Formula & Case & Functional & Remark & ΔG(lower → upper point) at T = 25 °C using the barrier-determining pair from ωB97M-V [kJ mol⁻¹] \\
\hline
the aqueous cleavage of the Ge-O bond of Ge(GeH3)3-OH (a cluster model of germanium) by water & 3 further explicit waters, in pure water, associative path & B3LYP-D4/C-PCM & this method missed its lab check & 100.7 \\
wet-chemical Si-Ge bond oxidation in SiGe (SiH2(OH)-GeH3 cluster) by aqueous H2O2 containing HF & 3 further explicit waters, etchant at 1 mol/L, its parts already together, multistep oxidation & B3LYP-D4/C-PCM & this method missed its lab check; ωB97M-V's barriers for Ge and SiGe are far above those from measured etch rates & 76.8 \\
aqueous cleavage of the Si-O bond of Si(OSiH3)3-OH (a cluster model of SiO2) by OH⁻ with N(CH3)4⁺ & 3 further explicit waters, etchant at 1 mol/L, its parts already together, associative path & B3LYP-D4/C-PCM & this method missed its lab check & 83.3 \\
the aqueous oxidation of the Si-H bond of SiH(SiH3)2-H (a cluster model of silicon) by H2O2 & no further explicit waters, etchant at 1 mol/L, one-step oxidation & B3LYP-D4/C-PCM & this method missed its lab check & 168.1 \\
the aqueous oxidation of the In-P bond of In(OH)2(H2O)-PH2 (a cluster model of InP) by H2O2 & 1 further explicit water, etchant at 1 mol/L, multistep oxidation & B3LYP-D4/C-PCM & this method missed its lab check; the metal has fewer neighbors than in many solids, so may react far more easily than its film; the metal may hold too few waters; ωB97M-V's barriers on metals are below measured ones & 100.7 \\
hydrolytic Si–N scission by the acid H3O⁺(aq) in a SiF3-NHSi(NH2)3 cluster representing silicon nitride & 3 further explicit waters, etchant at 1 mol/L, associative path & B3LYP-D4/C-PCM & this method missed its lab check; ωB97M-V's Si-N barriers are far below those from measured etch rates & 30.3 \\
cleavage of the Si–N bond in the cluster model Si(OSiH3)3–NHSiH3 of silicon oxynitride by HF with HCl in water & 3 further explicit waters, etchant at 1 mol/L, its parts already together, associative path & B3LYP-D4/C-PCM & this method missed its lab check; ωB97M-V's Si-N barriers are far below those from measured etch rates & 37.9 \\
cleavage of the Sn–O bond by HCl in water for the Sn(OH)F2-OSn(OH)3 cluster model of SnO2 & 3 further explicit waters, etchant at 1 mol/L, its parts already together, a path on which the metal first binds the new group & B3LYP-D4/C-PCM & this method missed its lab check; the metal has fewer neighbors than in many solids, so may react far more easily than its film; the metal may hold too few waters; ωB97M-V's barriers on metals are below measured ones; forms with a further bridge, which can be much lower, were left out & 61.2 \\
the aqueous cleavage of the Ge-Ge bond of Ge(GeH3)2F-GeH3 (a cluster model of germanium) by OH⁻ & 3 further explicit waters, etchant at 1 mol/L, associative path & B3LYP-D4/C-PCM & this method missed its lab check; ωB97M-V's barriers for Ge and SiGe are far above those from measured etch rates & 89.5 \\
Mo–N bond cleavage in MoO2(OH)-NHMoO2OH (a cluster model of an oxidized molybdenum nitride surface) by OH⁻ in aqueous solution & 3 further explicit waters, etchant at 1 mol/L, hydrolysis & B3LYP-D4/C-PCM & this method missed its lab check; the metal has fewer neighbors than in many solids, so may react far more easily than its film; the metal may hold too few waters; ωB97M-V's barriers on metals are below measured ones; forms with a further bridge, which can be much lower, were left out & 3.2 \\
Y-O bond-breaking step in wet etching of Y2O3 (modeled by the Y(OH)F(H2O)-OY(OH)2(H2O) cluster) by liquid water & 3 further explicit waters, in pure water, hydrolysis & B3LYP-D4/C-PCM & this method missed its lab check; the metal has fewer neighbors than in many solids, so may react far more easily than its film; the metal may hold too few waters; ωB97M-V's barriers on metals are below measured ones; forms with a further bridge, which can be much lower, were left out & 37.1 \\
aqueous cleavage of the Ge-O bond in Ge(GeH3)3-OGeH3 (cluster model of germanium's native oxide) by HF & 3 further explicit waters, etchant at 1 mol/L, associative path & B3LYP-D4/C-PCM & this method missed its lab check; rough, as its top isn't a saddle & 60.3 \\
the aqueous cleavage of the Si-N bond of SiF3-N(SiH3)2 (a cluster model of silicon nitride) by HF2⁻ & 4 further explicit waters, etchant at 1 mol/L, associative path & B3LYP-D4/C-PCM & this method missed its lab check; ωB97M-V's Si-N barriers are far below those from measured etch rates & 31.9 \\
aqueous cleavage of the Zn-O bond of Zn(OH)(H2O)2-OIn(OH)2(H2O) (a cluster model of an oxide of In, Ga, Zn or Sn, such as IGZO or ITO) by HF with H3O⁺ & 3 further explicit waters, etchant at 1 mol/L, its parts already together, a path on which the metal first binds the new group & B3LYP-D4/C-PCM & this method missed its lab check; the metal has fewer neighbors than in many solids, so may react far more easily than its film; the metal may hold too few waters; ωB97M-V's barriers on metals are below measured ones; forms with a further bridge, which can be much lower, were left out & 30.6 \\
Si–Si bond rupture on H₂O attack in aqueous medium (silicon represented by the cluster Si(SiH3)F2–SiH3) & 4 further explicit waters, in pure water, associative path & B3LYP-D4/C-PCM & this method missed its lab check & 91.7 \\
H3O⁺-mediated Al–N bond hydrolysis in Al(NH2)2(NH3)–NHAl(NH2)2(NH3) (AlN cluster model) in aqueous solution & 3 further explicit waters, etchant at 1 mol/L, hydrolysis & B3LYP-D4/C-PCM & this method missed its lab check; the metal has fewer neighbors than in many solids, so may react far more easily than its film; the metal may hold too few waters; ωB97M-V's barriers on metals are below measured ones; forms with a further bridge, which can be much lower, were left out & 51.9 \\